Si2CGe (space group Pm, monoclinic) (uniaxial strain ε = +1.6% along [001]) was studied in DFT (PBEsol), where its computed band gap equals 0.0 eV. Within rev-vdW-DF2, Janus SnSSe is found to have a bulk modulus of 33 GPa. KLiSnN2 (space group P-4m2, tetragonal) ((100) plane strained biaxially by +1%) was studied in GW (G0W0 from PBEsol), where its computed smallest direct gap equals 1.317 eV. MoVSe4 (space group Pc, monoclinic) was studied in DFT (LDA) (remark: doubtful: it includes the strain energy of another functional's geometry), where its formation energy equals -0.4 eV per atom. ordered Al0.75In0.25N (space group Pm-3m, cubic) (under 3 GPa pressure) was studied in DFT (LDA), where its static dielectric constant equals 37. Ti4S2Se3Te3 (space group P3m1) was studied in DFT (PBE), where its density of states within about 0.4 eV of the Fermi level equals 0.577 states/eV per atom. TiTaB2 (space group R-3m, rhombohedral) (in the TiTaC2 lattice) was studied in DFT (r2SCAN), where its computed band gap equals 0.0 eV. Within PET-OMat-S (machine-learned potential), Ta2NbCN2 (space group Amm2, orthorhombic) is found to have a volume of 12 Å³ per atom. LaLuO3 (space group P3m1, trigonal) was studied in DFT (PBEsol), where its lowest optical phonon at the zone centre (negative if imaginary) equals 100.0 cm⁻¹, its mean electronic relative permittivity equals 4.606, its long-wavelength refractive index (mean over directions) equals 2.146 and its birefringence (extraordinary less ordinary index) equals -0.035. Within PET-MAD-S 1.6 (machine-learned potential), Ge2SiC2 (space group R3m, rhombohedral) is found to have a formation energy of 0.8 eV per atom. HfMoN2 (space group P4/mmm, tetragonal) (in the HfZrN2 lattice) was studied in SevenNet-0 (machine-learned potential) (remark: without LO-TO splitting), where its highest zone-center phonon equals 364 cm⁻¹. SrMn2O3 (space group Cmmm) was studied in DFT (PBEsol), where its formation energy equals -1.9 eV per atom. Within DFT (PBEsol), ordered Ge0.4375Si0.5625 (space group Pm, monoclinic) ((010) plane strained biaxially by -1.2%) is found to have an energy relative to the unstrained cell of 3.525 meV/atom and a mean in-plane stress, positive in tension of -2.247 GPa. A two-dimensional (2D) nanosheet of ordered MoS0.5Se1.5 (uniaxial strain of +2% in the sheet plane, transverse to the shortest primitive vector) was studied in DFT (PBEsol), where its computed smallest direct gap equals 1.517 eV. HFeO2 (space group Cmcm, orthorhombic) (C2/m symmetry prior to optimization) was studied in DFT (PBEsol), where its magnetic moment equals 0.9 μB per atom. Pb2SrTi3O9 (space group Amm2) was studied in PBEsol+U, where its hole mass (harmonic mean over directions) equals 0.728 m_e.